With PBEsol, we obtain for Li substituting for Ca (6-fold site) in Ca5Ir3O12 in P-62m (1 in 10) a substitution energy of 3.7 eV.

With HSE06, we obtain for trigonal Zr7TaAu2C4As2 in P3m1 (middle pair) a N(E) within ~0.4 eV of EF of 0.402 states/eV per atom.

With r2SCAN, we obtain for Nb4Co3Rh in Fmm2 (remark: doubtful: the cell and its end members may not have kept one structure) an excess enthalpy over a mechanical mixture of Pmma NbRh and Pmma NbCo of 30.30 meV atom⁻¹.

With SevenNet-l3i5 (machine-learned potential), we obtain for tetragonal Fe3Pt4Cu in P4/mmm a shear modulus (VRH average) of 49.86 GPa, a VRH-averaged elastic modulus E of 139.0 GPa, a second-order elastic constant C11 of 324.5 GPa, a second-order elastic constant C12 of 136.1 GPa, a second-order elastic constant C13 of 185.5 GPa and a second-order elastic constant C33 of 309.5 GPa.

Calculations on In5Cl3I2 in C2/m with HSE06 yield a heat of formation of -0.7 eV atom⁻¹.

With r2SCAN, we obtain for orthorhombic AuCu3 in Pmmm an a of 2.733 Å, a b-axis lattice constant of 3.502 Å, a unit-cell edge length c of 5.459 Å, a density of 12.32 g cm⁻³, an average nearest-neighbor distance of 2.541 Å and a separation of the closest pair of atoms of 2.473 Å.

Calculations on TbH2O2Cl in P21/m with PBEsol (remark: not the ground state) yield a maximum spin magnetic moment on a single atom of 5.853 Bohr magnetons.

With HISS, we obtain for a neutral V_Al center (site 3 of 3) in trigonal Sc3Ga2Al3N8 in P3m1 (64-atom cell) a calculated largest gap near EF of 1.625 eV, a calculated E_gap (HOMO-LUMO) of 0.965 eV, a net spin magnetisation per cell of 3 Bohr magnetons and a maximum spin magnetic moment on a single atom of 0.706 Bohr magnetons.

Calculations on monoclinic Hf4O in C2/c with r2SCAN+SOC yield a N(E) within ~0.4 eV of EF of 0.536 states/eV per atom.

Calculations on a tetragonal double perovskite Cs2AgAuCl6(100) slab (7.2 Å film) with r2SCAN yield a calculated bandgap energy of 1.4 eV.

Calculations on a neutral Ba-on-In antisite (next to 2 Ag and 3 In) in BaAgIn6 in P4/mmm (32-atom cell, from the pure elements) with HSE06 (remark: doubtful: it includes the strain energy of another functional's geometry) yield a formation energy of 1.0 eV.

Calculations on a Zr_Ti center in calcite-type titanium(III) borate (1 in 8) with OFR2 yield a N(E) within ~0.4 eV of EF of 0.378 states/eV per atom, a spin polarization P close to the Fermi level of 96.31 %, a net spin magnetisation per cell of 8 Bohr magnetons and a maximum spin magnetic moment on a single atom of 1.070 Bohr magnetons.